{"formula": "TiAs4O12", "sg": "#60", "xc": "r2SCAN", "shear elastic modulus [GPa]": 12, "tensile modulus [GPa]": 30}
{"formula": "V2SnC MAX phase", "xc": "r2SCAN", "shear elastic modulus [GPa]": 82, "tensile modulus [GPa]": 204}
{"formula": "InZr4N3", "sg": "#194", "xc": "r2SCAN", "shear elastic modulus [GPa]": 112, "tensile modulus [GPa]": 280}
{"formula": "Pd5PbSi", "sg": "P4/mmm", "xc": "r2SCAN", "shear elastic modulus [GPa]": 57, "tensile modulus [GPa]": 152}